Simulation summary

Task: estimate the ωB97X-D3(BJ) result for gaseous Mo(CH3CH(CH3)O)Cl3.
Answer: dipole moment 4.53 D

Task: estimate the HSE06 on r2SCAN geometries result for an O atom (bonded to 1 In, 1 Ga and 1 Zn; 3.92 Å from the defect) at an O vacancy (charge 0; the missing O was bonded to 2 Ga and 1 Zn; nearest metals Ga at 1.4 Å, Zn at 1.4 Å, Ga at 2.1 Å, Zn at 3.5 Å and Zn at 3.6 Å) in amorphous InGaZnO4 (cooled at 3 K/ps) (remark: such values missed their lab check; a learned potential made the glass).
Answer: C_Q (e²qQ/h) of ¹⁷O 5.42 MHz

Q: What does HSE give for a C atom occupying an O lattice site in monoclinic Ga2O3 (on the O site with 3 Ga neighbours at a mean 1.91 Å, net spin 1 μB at charge +3 and 0 μB at charge +2, in a metastable form at charge +3) (remark: it has rearranged away from the named sites; one charge is never the lowest (negative U); the host also self-traps holes; such energies were too low in their lab check)?
A: The vertical transition energy for radiative hole capture, initial charge state +2 is 0.33 eV and the E_opt (vertical), hole photoionization to the valence band from charge +3 is 3.11 eV.

Task: estimate the TASK result for P on Si's site with added H near the interface of HfO2/SiO2 on Si0.75Ge0.25(001) strained to Si (3.1 Å into the Si0.75Ge0.25 from interface 1, the upper (001) face of Si0.75Ge0.25 against SiO2) (remark: one site in one model; shallow levels aren't counted; the passivant doesn't stay bonded at the defect).
Answer: thermodynamically stable charge state for all Fermi levels in the Si0.75Ge0.25 gap 0.00 e

Q: What does ωB97M-V/SMD//B3LYP-D4 with no outer waters give for the aqueous conversion of [Fe(H2O)6]²⁺ (octahedral, quintet) to [Fe(H2O)5]²⁺ (trigonal bipyramidal, quintet) (balanced by liquid water) (remark: not checked against measurements)?
A: The standard ΔG at 25 °C is 20.1 kJ/mol.

Task: estimate the binary-encounter-Bethe (BEB) theory on Hartree-Fock orbitals with an ωB97M-V threshold result for gaseous RuCpEt(CO) (name: carbonyl(cyclopentadienyl)(ethyl)ruthenium) (remark: not checked against measurements; Hartree-Fock's electronic state may differ from DFT's).
Answer: rate coefficient for ionization by electron impact (Maxwell–Boltzmann distribution, k_BT_e = 2 eV) 1e-15 m³/s, rate coefficient for ionization by electron impact (Maxwell–Boltzmann distribution, k_BT_e = 3 eV) 6.3e-15 m³/s, rate coefficient for ionization by electron impact (Maxwell–Boltzmann distribution, k_BT_e = 5 eV) 3.5e-14 m³/s and rate coefficient for ionization by electron impact (Maxwell–Boltzmann distribution, k_BT_e = 10 eV) 1.7e-13 m³/s

Q: What does r2SCAN on PBEsol geometries give for amorphous ZrSi2 (melt-quenched) (remark: a learned potential made the glass)?
A: The approximate Zr share of the PDOS at EF is 70 % and the approximate Si share of the PDOS at EF is 30 %.

Task: estimate the r2SCAN+rVV10 result for the reaction H* + H* → H2(g) (recombinative desorption) at the two atoms of one dimer (Ge-H and Ge-H) on otherwise clean Si(001)-2×1, with its top two layers of Ge (2.36 nm² cell) (remark: not checked against measurements; other bonds change too; the surface rearranged as it relaxed).
Answer: reaction energy to the separated products 1.21 eV, energy change of reaction up to the adsorbed products 1.13 eV and desorption energy of the gas-phase product 0.08 eV

Task: estimate the HSE06 + Boltzmann transport with a constant mean free path result for orthorhombic LaAg2 (Imma) (r2SCAN structure, axes a < b < c) (remark: not checked against measurements).
Answer: transverse ordinary magnetoresistance Δρ/ρ0 (three-axis mean, B × mean free path = 100 T·nm) 2.8 %, transverse ordinary magnetoresistance Δρ/ρ0 (three-axis mean, B × mean free path = 1000 T·nm) 68 %, longitudinal orbital MR (three-axis average, field × mean free path = 100 T nm) 0.92 % and longitudinal orbital MR (three-axis average, field × mean free path = 1000 T nm) 19 %

Q: What does transition-state theory on r2SCAN+rVV10 with RPBE's prefactor give for a single Ru adatom at an A step (with a square microfacet) of Co(0001) (remark: this method missed its lab check on barriers)?
A: The per-path rate constant for hopping along the foot of the step at 25 °C is 4.1e+09 s⁻¹, the per-path rate constant for hopping along the foot of the step at 100 °C is 1.5e+10 s⁻¹ and the per-path rate constant for hopping along the foot of the step at 250 °C is 6.9e+10 s⁻¹.

Q: What does PBEsol on r2SCAN+rVV10 geometries give for Ce replacing Al at the 180° (11-20) DW in wurtzite-phase AlN (the armchair inversion boundary, charge +1, one defect per 107 Å² of wall, wall moving held flat) (remark: not checked against measurements; uncorrected for its images' field, which can attract the wall)?
A: The energy barrier for the domain wall to step through the defect in the easier direction is 1.456 eV, the migration barrier for the domain-wall step through the defect, harder direction is 1.457 eV, the overall barrier to wall passage through the defect, lower-barrier direction is 1.991 eV and the overall migration barrier of the domain wall past the defect in the harder direction is 2.039 eV.

Task: estimate the LAK on r2SCAN geometries result for a Zn atom (bonded to 4 O; 2.50 Å from the defect) at interstitial H (charge -1; as H on metal; nearest metals Zn at 1.7 Å, In at 1.9 Å, Zn at 2.5 Å, Ga at 3.0 Å and In at 3.1 Å) in a-InGaZnO (In:Ga:Zn = 3:1:1) (remark: such values missed their lab check; a learned potential made the glass; usually not the lowest form at this charge).
Answer: C_Q (e²qQ/h) of ⁶⁷Zn -18.2 MHz